With r²SCAN+SOC, we obtain for Sr2Au2Bi in P4/mbm a near-Fermi-level density of states (DOS, window half-width ≈ 0.4 eV) of 0.476 states/eV per atom.
Calculations on hexagonal YRh4Ga6 in P-6m2 with GGA-PBEsol yield a near-Fermi-level density of states (DOS, window half-width ≈ 0.4 eV) of 0.398 states/eV per atom.
Calculations on a neutral carbon interstitial (C_i) in tetragonal CaRu2P2 in I4/mmm (25-atom supercell) with SOGGA yield a near-Fermi-level density of states (DOS, window half-width ≈ 0.4 eV) of 0.349 states/eV per atom.
Calculations on the neutral gold vacancy (V_Au) in rhombohedral Au2Cu3 in R-3m (35-atom supercell) with BEEF-vdW yield a near-Fermi-level density of states (DOS, window half-width ≈ 0.4 eV) of 0.277 states/eV per atom.
With HSE, we obtain for CoNi3Cu6 in C2 a near-Fermi-level density of states (DOS, window half-width ≈ 0.4 eV) of 0.258 states/eV per atom, a spin polarisation of the electronic states near the Fermi level of -14.93 % and a maximum atom-resolved spin moment of 2.169 Bohr magnetons.
Calculations on tetragonal MgNiAu6 in P4/mmm with r²SCAN+SOC yield a near-Fermi-level density of states (DOS, window half-width ≈ 0.4 eV) of 0.463 states/eV per atom.
With vdW-DF3-opt1, we obtain for tetragonal SrPt2ZnIn in I-4m2 a near-Fermi-level density of states (DOS, window half-width ≈ 0.4 eV) of 0.435 states/eV per atom.
With GGA-PBEsol, we obtain for a manganese dopant on a titanium site (Mn_Ti) in tetragonal TiGaAl in I41/amd (site fraction 1/8) a near-Fermi-level density of states (DOS, window half-width ≈ 0.4 eV) of 0.464 states/eV per atom, a spin polarisation of the electronic states near the Fermi level of 0.77 %, a total spin magnetic moment of the cell of 2.867 Bohr magnetons and a maximum atom-resolved spin moment of 2.822 Bohr magnetons.
Calculations on magnesium on a lattice site (Mg_Ni) in cubic Ni in Fm-3m (site fraction 1/27) with GGA-PBEsol yield a near-Fermi-level density of states (DOS, window half-width ≈ 0.4 eV) of 1.467 states/eV per atom, a spin polarisation of the electronic states near the Fermi level of -63.00 %, a total spin magnetic moment of the cell of 15.56 Bohr magnetons and a maximum atom-resolved spin moment of 0.666 Bohr magnetons.
Calculations on a cadmium dopant on a scandium site (Cd_Sc) in trigonal Sc2C in P-3m1 (site fraction 1/18) with r²SCAN yield a near-Fermi-level density of states (DOS, window half-width ≈ 0.4 eV) of 0.658 states/eV per atom.
With HSE, we obtain for a neutral Ge vacancy (site 1 of 3) in SnGe3Si10 in R3m (42-atom cell) a near-Fermi-level density of states (DOS, window half-width ≈ 0.4 eV) of 0.080 states/eV per atom.
With r²SCAN, we obtain for tetragonal EuIrAl4Si2 in P4/mmm a near-Fermi-level density of states (DOS, window half-width ≈ 0.4 eV) of 0.446 states/eV per atom, a spin polarisation of the electronic states near the Fermi level of 49.20 % and a maximum atom-resolved spin moment of 6.825 Bohr magnetons.